{"formula": "Sr2FeSiO6", "sg": "Fm-3m", "xc": "PBE+U", "formation energy [eV per atom]": -2.61}
{"formula": "NaCu2O2(SO4)2", "sg": "C2/m", "xc": "DFT-r2SCAN", "V/N [A^3/atom]": 11.8}